First-principles data

zinc-blende InP (F-43m), P on In's site next to Sn on In's site, charge +1, atom: Sn with 4 P at 2.49 to 2.54 Å, part of the defect / HSE06 ΔSCF on r²SCAN geometries (remark: such values missed their lab check, which had only other elements; one k-point can split like atoms by about 0.3 eV) / ΔEB(Sn 3d) relative to Sn_In (q = +1) -0.28 eV
monoclinic gallium oxide, Al–Sn complex (Al_Ga–Sn_Ga), charge +1, on the Ga site with 6 O at 1.94 to 2.07 Å, atom: Sn with 6 O at 2.01 to 2.11 Å, part of the defect / PBEsol ΔSCF on r²SCAN geometries (remark: such values missed their lab check, which had only other elements) / ΔEB(Sn 3d) relative to Sn_Ga (q = +1) 0.03 eV